Simulation summary

r2SCAN run on face-centered cubic Ru, substitutional nickel dopant (Ni_{Ru}), 1 out of 27 finished: substitution energy E_sub = 0.20 eV
r2SCAN+SOC run on Hf2TiNbSi8 [Pm], Zr substituting for Hf (site 1 of 2), 1 in 4 (remark: doubtful: it includes the strain energy of another functional's geometry) finished: substitution energy E_sub = -0.30 eV
r2SCAN run on AlPtHf [No. 189], palladium on the platinum site (Pd_{Pt}) (next to 3 Al and 6 Hf), 1 out of 9 (remark: doubtful: it includes the strain energy of another functional's geometry) finished: substitution energy E_sub = 0.99 eV
r2SCAN run on Na3TeH [No. 194], sulfur on the tellurium site (S_{Te}), 1 out of 6 finished: substitution energy E_sub = 0.14 eV
PBEsol run on Al2NiO4 [No. 141], tungsten on the nickel site (W_{Ni}), 1 out of 4 (remark: doubtful) finished: substitution energy E_sub = 1.34 eV
r2SCAN run on Nb3S4 [No. 176], oxygen on the sulfur site (O_{S}) (6-fold site), 1 out of 16 (remark: doubtful) finished: substitution energy E_sub = -0.49 eV
r2SCAN run on Y2Ir2O7 [Fd-3m], P substituting for O (next to 2 Ir), 1 in 28 finished: substitution energy E_sub = 4.67 eV
HSE06 run on LiMoS2 [P-1], Se substituting for S (site 3 of 4), 1 in 24 (remark: doubtful: the cell isn't fully relaxed) finished: substitution energy E_sub = 0.48 eV